Computed values

When VSi2 [P6222] (0.2 at.% excess V) is calculated with r2SCAN + dilute-defect thermodynamics (remark: this method missed its lab check on diffusion in compounds; a lower path may exist; uses lower magnetic states in which it wasn't relaxed), the total effective activation energy (vacancy formation plus migration) for diffusion perpendicular to the c axis by V vacancies at 300 °C is 8.23 eV and the Q_eff ⊥ c (300 °C, Si antisite-vacancy pair, formation + migration) is 13.34 eV.